compound & symmetry & case & theory & remark & result \\
\hline
TaMnCoAl & F-43m & +2.4% biaxial strain in the (110) plane & GAM & - & strain energy 18.24 meV/atom; mean in-plane stress (negative in compression) 9.412 GPa \\
C10H12Sb2O4 & P-1, no. 2 & - & rVV10 & - & theoretical energy gap 3.20 eV \\
PbSnSe2 & Amm2, no. 38 & -1% uniaxial strain parallel to [010] & DFT-HSE06 & - & theoretical energy gap 0.71 eV \\
sigma-Ta2Al & P42/mnm, no. 136 & +2.4% biaxial strain parallel to (001) & DFT-PBEsol & - & density of electronic states g(E) within roughly 0.4 eV on either side of the Fermi level 0.654 states/eV per atom; strain energy 21.10 meV/atom; mean in-plane stress (negative in compression) 8.156 GPa \\
MnPt3Se8 & C2/m & - & OFR2 & - & theoretical energy gap 0.00 eV \\
Cu4In2Sn & R-3m, no. 166 & - & rSCAN & - & density of electronic states g(E) within roughly 0.2 eV on either side of the Fermi level 0.302 states/eV per atom \\
Ba2HfTaO6 & P4/mmm, no. 123 & (110)-plane biaxial strain: +2%, cell clamped out of plane & DFT-r2SCAN & doubtful & strain energy 14.01 meV/atom \\
TiTa5Ge3 & R3, no. 146 & (0001)-plane biaxial strain: +1.6%, cell clamped out of plane & DFT-HSE06 & - & density of electronic states g(E) within roughly 0.2 eV on either side of the Fermi level 0.343 states/eV per atom; strain energy 9.315 meV/atom; mean in-plane stress (negative in compression) 4.951 GPa \\
AuAg2Bi4 & C2/m, no. 12 & - & DFT-HSE06 & - & theoretical energy gap 0.00 eV \\
SrMg3PbN4 & P1 & Cm order with 36% unlike pairs & SCAN & doubtful: it includes the strain energy of another functional's geometry & relative energy vs. the Cm ordering with 46% heteroatomic pairs -0.063 meV/atom \\
PbGeSeO6 & P312, no. 149 & +1.5% uniaxial strain parallel to [0001] & DFT-HSE06 & - & theoretical direct gap Eg,dir 3.897 eV; strain energy 1.017 meV/atom; axial stress under uniaxial loading (tensile positive) 2.006 GPa \\
Ni3GeSe4 & Amm2, no. 38 & - & MACE-MPA-0 (machine-learned potential) & - & mean atomic volume 19.8 Å³ per atom \\
CoI3 & C2/m, no. 12 & +0.8% uniaxial strain parallel to [010] & r²SCAN+rVV10 & doubtful & average electron effective mass 1.22 m0 \\
In4PbGe3Te4 & Pm, no. 6 & (001)-plane biaxial strain: +2.25%, cell clamped out of plane & DFT (LDA) & - & theoretical energy gap 0.00 eV \\
C5H4N2O3Se2 & P-1, no. 2 & at a pressure of 2 GPa & DFT (LDA) & - & average electron effective mass 1.95 m0 \\
Sn2VMo2S10 & P-3m1, no. 164 & - & rVV10 & - & density of electronic states g(E) within roughly 0.4 eV on either side of the Fermi level 0.448 states/eV per atom; near-EF spin polarization 31.00 %; highest spin moment of any atom 1.143 μB \\